DFT results

InNaCl2 (P4/mmm, #123) / r2SCAN+rVV10 / lowest optical phonon frequency -51 1/cm / max. Gamma-point phonon frequency (incl. LO/TO splitting) 209 1/cm
ReO3-type calcium hexafluorozirconate / r2SCAN+rVV10 / lowest optical phonon frequency -22 1/cm / max. Gamma-point phonon frequency (incl. LO/TO splitting) 635 1/cm
Ir3Hf5Sc2 (P4/mbm, #127) / r2SCAN meta-GGA / lowest optical phonon frequency 34 1/cm / highest Γ-point phonon frequency without LO–TO splitting 194 1/cm / frequency of Sc vibrating in phase with its periodic images 154 1/cm
Ti9Zr5S28 (C2/m, #12) / r2SCAN+rVV10 / lowest optical phonon frequency 51 1/cm / max. Gamma-point phonon frequency (incl. LO/TO splitting) 385 1/cm
Al2NaKTe4 (P4/mcc, #124) / r2SCAN+rVV10 / lowest optical phonon frequency 50 1/cm / max. Gamma-point phonon frequency (incl. LO/TO splitting) 364 1/cm / frequency of Na vibrating in phase with its periodic images 94 1/cm
PdSiSe (Pca21) / r2SCAN+rVV10 / lowest optical phonon frequency 113 1/cm / max. Gamma-point phonon frequency (incl. LO/TO splitting) 413 1/cm
chalcopyrite lithium indium telluride / r2SCAN+rVV10 / lowest optical phonon frequency 43 1/cm / max. Gamma-point phonon frequency (incl. LO/TO splitting) 334 1/cm
indium gallium zinc oxide (ZnInGaO4) (R3m, #160) / r2SCAN+rVV10 / lowest optical phonon frequency 89 1/cm / max. Gamma-point phonon frequency (incl. LO/TO splitting) 671 1/cm / summed width of the hyperbolic frequency windows 248 1/cm
barium antimonate (BaSb2O6) (P-31m, #162) / r2SCAN+rVV10 / lowest optical phonon frequency 96 1/cm / max. Gamma-point phonon frequency (incl. LO/TO splitting) 686 1/cm / summed width of the hyperbolic frequency windows 157 1/cm
bismuth fluoride (BiF3) (P63/mmc, #194) / r2SCAN+rVV10 / lowest optical phonon frequency -14 1/cm / max. Gamma-point phonon frequency (incl. LO/TO splitting) 465 1/cm
tantalum oxytriiodide (TaOI3) (C2/m, #12) / r2SCAN+rVV10 / lowest optical phonon frequency 31 1/cm / max. Gamma-point phonon frequency (incl. LO/TO splitting) 669 1/cm
Ba(ClO2)2 (C2/m) / r2SCAN+rVV10 / lowest optical phonon frequency 63 1/cm / max. Gamma-point phonon frequency (incl. LO/TO splitting) 905 1/cm / summed width of the hyperbolic frequency windows 246 1/cm / lowest polar transverse optical phonon frequency ωTO 114 1/cm